DFT results

trigonal intermetallic Co$_3$FeNi$_2$ (P3m1) / MACE-MPA-0 (machine-learned potential) / min. optical phonon freq. at Γ (imag. as negative) 61.09 1/cm
Sc2TaCo2 (Cmmm) / r2SCAN+rVV10 / volume 16.9 Å³ per atom
monoclinic intermetallic V$_2$W$_2$Mo$_3$ (C2/m) / hybrid DFT (HSE06) (remark: doubtful: it includes the strain energy of another functional's geometry) / formation energy per atom -0.11 eV per atom
tetragonal intermetallic Pt$_3$AuZn$_4$ (P4/mmm), under uniaxial strain of +0.5% in the [100] direction / DFT (r2SCAN) / c 14.10 Å / crystallographic density D$_x$ 14.84 g/cm^3 / average nearest-neighbor distance 2.669 Å / shortest Zn nearest-neighbour distance 2.644 Å / distance from zinc to the furthest atom in its first coordination sphere 2.886 Å / average lateral strain -0.191 %
Cd5SSeTe3 (R3m), +4.5% biaxial strain in the (0001) plane, other dimensions held / hybrid DFT (HSE06) / average nearest-neighbor distance 2.775 Å / shortest Te nearest-neighbour distance 2.879 Å / distance from tellurium to the furthest atom in its first coordination sphere 2.884 Å
tetragonal intermetallic Pd$_2$Co$_3$Pt$_2$Ni (I-4m2), under biaxial strain of +1.5% in the (100) plane, other dimensions fixed / hybrid DFT (HSE06) (remark: doubtful: the cells may differ in a second way, such as a distortion that only some of them made, so their differences needn't come from the stated change) / density of states N(E) averaged over approximately E$_F$ ± 0.2 eV 0.319 states/eV per atom
Ag4CuNiSn2 (Pm) / BLYP (remark: doubtful: it relaxed to a cell whose proportions differ from the given one's by over 8%) / formation energy per atom 0.15 eV per atom
orthorhombic intermetallic Nb$_2$Ir$_5$Mn (Amm2) / vdW-DF-cx / density of states N(E) averaged over approximately E$_F$ ± 0.2 eV 0.633 states/eV per atom / spin polarisation near the Fermi level -20.09 % / maximum atom-resolved spin moment 2.531 μ_B